Simulation summary

## Ga4Se3S, sheet
WC results
remark: doubtful: it includes the strain energy of another functional's geometry
energy of mixing from GaSe and GaS as such sheets: 5.384 meV/atom

## Ga₃Se₂S, free-standing 2D crystal
MACE-MPA-0 (machine-learned potential) results
remark: doubtful: the cell and its end members may not have kept one structure
energy of mixing from GaSe and GaS as such sheets: 6.227 meV/atom